Calculated properties

VMo₂ in I4/mmm, no. 139 was studied in SCAN+rVV10, where its calculated VBM–CBM gap equals 0.00 eV.
Within optB86b-vdW+SOC, FeGa₂ in Pmmm, no. 47 is found to have a calculated VBM–CBM gap of 0.00 eV.
Pb3Ge2Sn in Imm2 was studied in AM05, where its calculated VBM–CBM gap equals 0.00 eV.
Within HSE06, rock-salt LaO in Fm-3m (+3% biaxial strain in the (001) plane) is found to have a calculated VBM–CBM gap of 0.00 eV. Experiment gives unstrained LaO (NaCl type, Fm-3m) a band gap of 0 eV (metallic, no gap).
Within PBEsol+DMFT, stannite-type Cu₂MnSnSe₄ (-1% biaxial strain in the (001) plane) is found to have a calculated VBM–CBM gap of 0.32 eV. As measured, unstrained Cu2MnSnSe4 (kesterite, I-4) has a band gap of 0.88 eV (direct).
Na₂InRhCl₆ in R3, no. 146 (on the lattice of Na2LiRhCl6) was studied in PBEsol, where its calculated VBM–CBM gap equals 0.80 eV.
Within PBEsol, Mg₃ZnO₄ in Pmmm, no. 47 (-1.2% biaxial strain in the (001) plane) is found to have a calculated VBM–CBM gap of 2.98 eV.
Ga₂AlN₂As in P3m1, no. 156 (on the lattice of Ga2AlN2P) was studied in PBEsol, where its calculated VBM–CBM gap equals 0.00 eV.
Sb2O5 in Fdd2 (+2% biaxial strain in the (001) plane) was studied in CAM-B3LYP+SOC, where its calculated VBM–CBM gap equals 5.38 eV. When Sb2O5 (phase not stated) is measured, the band gap is 3.0 eV (anodic passive film on the metal).
Within r2SCAN+SOC, Ti₃N₄ in Pnma, no. 62 is found to have a calculated VBM–CBM gap of 0.34 eV. When Ti3N4 (phase not stated) is measured, the optical gap is 0.93 eV.
BaGeO₃ in R-3, no. 148 was studied in MGGAC, where its calculated VBM–CBM gap equals 4.54 eV.
Within rVV10, AuPS₂ in Pm, no. 6 (+2% biaxial strain in the (100) plane) is found to have a calculated VBM–CBM gap of 0.36 eV.